First-principles data

| compound | system | functional | remark | result |
|---|---|---|---|---|
| amorphous InGaZnO_x (In/Ga/Zn molar ratio 2/1/1) | Zn atom (bonded to 4 O at 1.91 to 2.04 Å), defect-free, quenched sample 8 | r²SCAN | such values missed their lab check; a learned potential made the glass | nuclear quadrupole coupling constant C_Q of ⁶⁷Zn 13.7 MHz; ηQ 0.30 |
| zircon-type hafnium(IV) silicate | substitutional N impurity at the O site | r²SCAN with HSE06 band edges | an unsure finite-size correction; the host's gap may be too narrow; this method missed its lab check | (4+/0) thermodynamic transition level above the valence band edge 1.37 eV; (4+/0) thermodynamic transition level below the conduction band edge 5.88 eV |
| Cu(C2H4) adsorbed on Al/Cu-terminated θ-CuAl2(101) | - | rev-vdW-DF2 | this method missed its lab check | formation energy relative to Cu(s), CH4(g) and H2(g) 1.79 eV |
| SiO2(101) (α-cristobalite, 4.9 single silanols/nm²) | band of the umbrella of CH3 bonded to Si (3 modes per cell) at the reacting site before the step O-SiMe3* + SiCl4 → O-SiCl3* + SiMe3Cl (earlier: SiMe3(NMe2) binds at O-H and loses NMe2 as HNMe2), 1.6 nm² cell | GGA-PBEsol | not checked against measurements; rough, from few k-points | integrated IR absorption intensity per cell, summed over both in-plane polarisations 99 km/mol |